Simulation summary

Within r2SCAN+rVV10, C24H21F2NO3 (P1) is found to have a number of 2p electrons per nitrogen atom in filled states of 3.7, a nitrogen 2p band centre (filled states only, valence band top at zero) of -6.16 eV, a number of 2p electrons per fluorine atom in filled states of 5.3 and a fluorine 2p band centre (filled states only, valence band top at zero) of -5.98 eV.
Within r²SCAN, La2CuAg (Pmc21) is found to have a number of 5d electrons per lanthanum atom in filled states of 2.3, an occupied La 5d band centre relative to E_F of -1.57 eV, a number of 4f electrons per lanthanum atom in filled states of 0.1, an occupied La 4f band centre relative to E_F of -1.56 eV, a number of 3d electrons per copper atom in filled states of 9.7 and an occupied Cu 3d band centre relative to E_F of -3.10 eV.
Within r2SCAN+rVV10, Ge2AsTe4 (C2/m) is found to have a number of 4p electrons per arsenic atom in filled states of 3.0, an occupied As 4p band centre relative to E_F of -4.19 eV, a number of 5s electrons per tellurium atom in filled states of 1.8, an occupied Te 5s band centre relative to E_F of -11.12 eV, a number of 5p electrons per tellurium atom in filled states of 4.1 and an occupied Te 5p band centre relative to E_F of -2.74 eV.
ordered K1.5Na0.5MoO4 (C2/c) was studied in r²SCAN, where its number of 3p electrons per potassium atom in filled states equals 6.0, its potassium 3p band centre (filled states only, valence band top at zero) equals -10.91 eV, its number of 4d electrons per molybdenum atom in filled states equals 3.5, its molybdenum 4d band centre (filled states only, valence band top at zero) equals -3.04 eV, its number of 2p electrons per oxygen atom in filled states equals 4.9 and its oxygen 2p band centre (filled states only, valence band top at zero) equals -1.32 eV.
TbVO2(SeO3)2 (P21/m) was studied in r²SCAN, where its number of 5d electrons per terbium atom in filled states equals 1.2, its terbium 5d band centre (filled states only, valence band top at zero) equals -3.50 eV, its number of 3d electrons per vanadium atom in filled states equals 2.9, its vanadium 3d band centre (filled states only, valence band top at zero) equals -3.50 eV, its number of 4p electrons per selenium atom in filled states equals 2.1 and its selenium 4p band centre (filled states only, valence band top at zero) equals -4.88 eV.
Within r²SCAN, ScZn2 (P-62m) is found to have a number of 3d electrons per scandium atom in filled states of 2.2, an occupied Sc 3d band centre relative to E_F of -1.56 eV, a number of 3d electrons per zinc atom in filled states of 9.9 and an occupied Zn 3d band centre relative to E_F of -7.36 eV.
Y3Sc3IrSi2 (P-62m) was studied in r²SCAN, where its number of 3p electrons per silicon atom in filled states equals 3.4 and its occupied Si 3p band centre relative to E_F equals -2.27 eV.
Within r²SCAN, LaAg3Au (I4mm) is found to have a number of 5d electrons per gold atom in filled states of 9.6 and an occupied Au 5d band centre relative to E_F of -4.94 eV.
Within r²SCAN, Mg12InSn3 (P4/mmm) is found to have a number of 5p electrons per tin atom in filled states of 4.2 and an occupied Sn 5p band centre relative to E_F of -2.73 eV.
Within r²SCAN, K5ReO6 (C2/m) is found to have a number of 3p electrons per potassium atom in filled states of 6.0, a potassium 3p band centre (filled states only, valence band top at zero) of -12.28 eV, a number of 5d electrons per rhenium atom in filled states of 3.8, a rhenium 5d band centre (filled states only, valence band top at zero) of -4.21 eV, a number of 2p electrons per oxygen atom in filled states of 5.0 and an oxygen 2p band centre (filled states only, valence band top at zero) of -1.57 eV.
Within r²SCAN, YFeSb2 (P4/nmm) is found to have a number of 5p electrons per antimony atom in filled states of 3.7 and an occupied Sb 5p band centre relative to E_F of -3.32 eV.
Within r2SCAN+rVV10, Ba4AsI2Cl (P2/m) is found to have a number of 5p electrons per iodine atom in filled states of 5.7, an occupied I 5p band centre relative to E_F of -5.52 eV, a number of 3p electrons per chlorine atom in filled states of 5.8 and an occupied Cl 3p band centre relative to E_F of -6.80 eV.